Simulation summary

crystal & space group & system & theory & formation energy E$_f$ [eV] \\
\hline
NiCuAl$_3$ & P3m1 & neutral nickel vacancy, 30-atom supercell, elemental reference states & r2SCAN meta-GGA & 2.29 \\